Computed values

crystal, space group, system, functional, result
CaHfAs2, #166, biaxial ε∥ = -0.5% in (0001) ∥ {111}_cubic, TPSS, average DOS within approximately ±0.4 eV of the Fermi level 0.167 states/eV per atom
AlInGa2O6, R3, -, MACE-MPA-0 (machine-learned potential), enthalpy of formation -2.19 eV atom⁻¹
Ti2CSi, P21/m, "(100) surface, 14.0 Å film", PBE, average DOS within approximately ±0.2 eV of the Fermi level 0.645 states/eV per atom
LaYO2I2, #74, "sheet, 2 ML", r2SCAN+D3(BJ), energy of cleavage 0.27 J/m2